Simulation summary

crystal, space group, experiment, functional, remark, ΔHf [eV atom⁻¹]
D019 AlZr3, -, -, MS2, doubtful: it includes the strain energy of another functional's geometry, -0.29
Li2TaNbS6, R3, -, SevenNet-0 (machine-learned potential), -, -0.95
NbTiC2, #123, -, PBE, -, -0.79
WMoN2Br2, P-6m2, -, rev-vdW-DF2, -, 0.03
NbNiCuAl, P4mm, -, PET-OMat-S (machine-learned potential), -, -0.28
BaSnZr2O6, Pmm2, -, PBEsol, -, -2.93
AlSc2N3, #12, -, PBEsol, doubtful: it includes the strain energy of another functional's geometry, -2.00
lithium niobate-type magnesium titanate, -, MgTiO3 (R-3): formation enthalpy = -1571.1 kJ/mol (298 K), PBEsol, -, -3.06
Al2Co6Gd3, #229, -, PBE+U, -, -0.29
FeCrAs, #189, -, AM05, not the ground state; doubtful: it includes the strain energy of another functional's geometry, -0.13
cubic potassium hexabromoselenate, -, -, MACE-MPA-0 (machine-learned potential), -, -1.06
MgSnN2, P3m1, -, PET-MAD-S 1.6 (machine-learned potential), -, -0.41
NbTaAg2O6, #148, -, WC, -, -2.05
In6P4AsSb, #8, -, r2SCAN, doubtful: it includes the strain energy of another functional's geometry, -0.31
SnHfCd4O8, #10, -, MACE-MPA-0 (machine-learned potential), -, -1.84
TiHfLaNaO6, #216, -, PBEsol, -, -3.18